First-principles data

1. Al3BPN3 [P3m1]: DFT-r2SCAN G-modulus 133 GPa, modulus of elasticity in tension 325 GPa
2. BPSe2S2 [P-4]: r2SCAN+rVV10 G-modulus 28 GPa, modulus of elasticity in tension 69 GPa
3. rhombohedral DyBi3O6 [R-3]: DFT-r2SCAN G-modulus 33 GPa, modulus of elasticity in tension 83 GPa
4. orthorhombic LuMgHfN3 [Imm2]: DFT-r2SCAN G-modulus 142 GPa, modulus of elasticity in tension 342 GPa
5. cubic Be4P6N12S [I-43m]: DFT-r2SCAN G-modulus 114 GPa, modulus of elasticity in tension 278 GPa
6. Ruddlesden-Popper Sr2HfO4: DFT-r2SCAN G-modulus 77 GPa, modulus of elasticity in tension 195 GPa
7. B-Ta2O5: DFT-r2SCAN G-modulus 78 GPa, modulus of elasticity in tension 197 GPa; vs experimental value: Ta2O5 (phase not stated): shear modulus 58 GPa (effective C44 of textured sputtered film, surface acoustic waves), Young's modulus 144 GPa (film, dual ion beam sputtered, after annealing)
8. orthorhombic perovskite SrSnO3 [Pnma]: DFT-r2SCAN G-modulus 86 GPa, modulus of elasticity in tension 218 GPa
9. cubic PaRu3B [Pm-3m]: DFT-r2SCAN G-modulus 118 GPa, modulus of elasticity in tension 305 GPa
10. orthorhombic Hf2Ga3Sb [Cmcm]: DFT-r2SCAN G-modulus 59 GPa, modulus of elasticity in tension 150 GPa
11. trigonal Li2ThN2 [P-3m1]: DFT-r2SCAN G-modulus 65 GPa, modulus of elasticity in tension 165 GPa
12. rock-salt BaO [Fm-3m]: DFT-r2SCAN G-modulus 37 GPa, modulus of elasticity in tension 96 GPa; vs experimental value: shear modulus 35.37 GPa (rock salt, 298 K, adiabatic, Hill average of single-crystal constants, ultrasonic pulse)
13. W–18Mo–2Re strained −0.5% glide, +1% normal: PBE in a virtual crystal modulus of elasticity in shear 156 GPa, tetragonal shear modulus C′ 167 GPa, Peierls–Nabarro stress 1.18 GPa
14. hexagonal BeWN2 [P6_3mc]: DFT-r2SCAN G-modulus 195 GPa, modulus of elasticity in tension 483 GPa
15. rhombohedral SmAlO3: DFT-r2SCAN G-modulus 130 GPa, modulus of elasticity in tension 323 GPa; vs experimental value: SmAlO3 (perovskite, Pnma): shear modulus 123 GPa (isotropic aggregate value)
16. tetragonal Na2MgF4 [I4/mmm]: DFT-r2SCAN G-modulus 35 GPa, modulus of elasticity in tension 89 GPa
17. tetragonal ZrGa3 [I4/mmm]: DFT-r2SCAN G-modulus 82 GPa, modulus of elasticity in tension 198 GPa
18. half-Heusler YAuSn [F-43m]: r2SCAN+rVV10 G-modulus 47.5 GPa, modulus of elasticity in tension 122 GPa
19. rhombohedral CoAl3O6 [R-3]: DFT-r2SCAN G-modulus 162 GPa, modulus of elasticity in tension 401 GPa
20. orthorhombic CaB4O7 [Pmn2_1]: DFT-r2SCAN G-modulus 124 GPa, modulus of elasticity in tension 289 GPa
21. Ba2PtTiO6 [Fm-3m]: DFT-r2SCAN G-modulus 99 GPa, modulus of elasticity in tension 251 GPa
22. tetragonal PbF4 [I4/mmm]: DFT-r2SCAN G-modulus 28 GPa, modulus of elasticity in tension 70 GPa
23. Sc2O2S [P63/mmc]: DFT-r2SCAN G-modulus 75 GPa, modulus of elasticity in tension 193 GPa
24. hexagonal ZnSc2Ga2O7 [P6_3mc]: DFT-r2SCAN G-modulus 77 GPa, modulus of elasticity in tension 204 GPa